PbSi8C (#160) by PET-OMat-S (machine-learned potential) => shear modulus (Hill average) 28.84 GPa, Young's modulus (Hill average) 76.83 GPa, elastic constant C11 113.0 GPa, elastic constant C12 44.52 GPa, elastic constant C13 65.57 GPa, elastic constant C33 112.0 GPa
Ba4BiTe2Br (#139) by PBEsol+D3 => shear modulus (Hill average) 16.66 GPa, Young's modulus (Hill average) 42.46 GPa, elastic constant C11 86.07 GPa, elastic constant C12 5.64 GPa, elastic constant C13 6.14 GPa
FeIr2Rh (#119) by PET-OMat-S (machine-learned potential) => shear modulus (Hill average) 179.4 GPa, Young's modulus (Hill average) 419.1 GPa, elastic constant C11 363.8 GPa, elastic constant C12 133.3 GPa, elastic constant C13 124.4 GPa, elastic constant C33 402.5 GPa
Cu3MoN4 (#31) by PET-OMat-S (machine-learned potential) => shear modulus (Hill average) 28.27 GPa, Young's modulus (Hill average) 79.61 GPa, Poisson's ratio (Hill average) 0.408, longitudinal speed of sound in a polycrystal 5.447 km/s, transverse speed of sound in a polycrystal 2.147 km/s, elastic Debye temperature 320.1 K
Ta2WCN2 (Amm2) by PET-MAD-S 1.6 (machine-learned potential) => shear modulus (Hill average) 206.3 GPa, Young's modulus (Hill average) 498.7 GPa, Poisson's ratio (Hill average) 0.209, longitudinal speed of sound in a polycrystal 6.084 km/s, transverse speed of sound in a polycrystal 3.690 km/s, elastic Debye temperature 550.9 K
marcasite iron ditelluride, 4.5 GPa by PET-OMAD-S (machine-learned potential) => shear modulus (Hill average) 72.71 GPa, Young's modulus (Hill average) 182.6 GPa, Poisson's ratio (Hill average) 0.256, longitudinal speed of sound in a polycrystal 5.048 km/s, transverse speed of sound in a polycrystal 2.892 km/s, elastic Debye temperature 353.5 K
Mg2CdZn2S5 (#119) by PET-OMAD-S (machine-learned potential) => shear modulus (Hill average) 22.05 GPa, Young's modulus (Hill average) 59.34 GPa, elastic constant C11 101.5 GPa, elastic constant C12 34.74 GPa, elastic constant C13 55.33 GPa, elastic constant C33 83.77 GPa
CuAu-ordered CuGaS2 (P-4m2) by PET-OMAD-S+D3(BJ) (machine-learned potential) => shear modulus (Hill average) 33.04 GPa, Young's modulus (Hill average) 88.48 GPa, elastic constant C11 145.6 GPa, elastic constant C12 50.20 GPa, elastic constant C13 78.26 GPa, elastic constant C33 119.5 GPa
CoNi3Al2 (#10) by MACE-MPA-0 (machine-learned potential) => shear modulus (Hill average) 71.95 GPa, Young's modulus (Hill average) 188.8 GPa, Poisson's ratio (Hill average) 0.312, longitudinal speed of sound in a polycrystal 6.181 km/s, transverse speed of sound in a polycrystal 3.231 km/s, elastic Debye temperature 475.3 K
Cu2ZnI2Cl2 (#35) by PET-OMat-S+D3(BJ) (machine-learned potential) => shear modulus (Hill average) 12.52 GPa, Young's modulus (Hill average) 33.31 GPa, highest zone-centre vibration of the computed cell 262.5 cm⁻¹, energy of mixing from Cu2ZnI4 and Cu2ZnCl4 in the P-42m structure 11.57 meV/atom, Poisson's ratio (Hill average) 0.331, longitudinal speed of sound in a polycrystal 3.195 km/s
Sr2AuCu (Amm2) by PET-MAD-S 1.6 (machine-learned potential) => shear modulus (Hill average) 17.75 GPa, Young's modulus (Hill average) 45.80 GPa, Poisson's ratio (Hill average) 0.290, longitudinal speed of sound in a polycrystal 3.089 km/s, transverse speed of sound in a polycrystal 1.680 km/s, elastic Debye temperature 182.1 K
LaYPS (#160) by PET-OMAD-S (machine-learned potential) => shear modulus (Hill average) 37.78 GPa, Young's modulus (Hill average) 99.07 GPa, elastic constant C11 134.9 GPa, elastic constant C12 53.60 GPa, elastic constant C13 72.43 GPa, elastic constant C33 119.8 GPa
CdHgZn6Se8 (#156) by DFT-PBEsol => shear modulus (Hill average) 23.14 GPa, Young's modulus (Hill average) 61.53 GPa, elastic constant C11 91.01 GPa, elastic constant C12 45.45 GPa, elastic constant C13 38.85 GPa
TiAlH6 (#148) by PET-OMat-S (machine-learned potential) (remark: doubtful: it relaxed to a cell whose proportions differ from the given one's by over 8%) => shear modulus (Hill average) 18.52 GPa, Young's modulus (Hill average) 47.02 GPa, elastic constant C11 51.30 GPa, elastic constant C12 10.33 GPa, elastic constant C13 29.53 GPa, elastic constant C33 92.96 GPa
MnFePt2Ni4 (#21) by PET-OMat-S (machine-learned potential) => shear modulus (Hill average) 88.71 GPa, Young's modulus (Hill average) 158.7 GPa, highest zone-centre vibration of the computed cell 264.5 cm⁻¹, energy of mixing from FePtNi2 and MnPtNi2 in the I-4m2 structure 0.325 meV/atom, Poisson's ratio (Hill average) -0.106, longitudinal speed of sound in a polycrystal 3.623 km/s
MgCdHgZnO4 (#8) by MACE-MPA-0 (machine-learned potential) => shear modulus (Hill average) 26.91 GPa, Young's modulus (Hill average) 74.10 GPa, highest zone-centre vibration of the computed cell 491.0 cm⁻¹, energy of mixing from MgCd2ZnO4 and MgHg2ZnO4 in the Cm structure 0.868 meV/atom, Poisson's ratio (Hill average) 0.377, longitudinal speed of sound in a polycrystal 4.550 km/s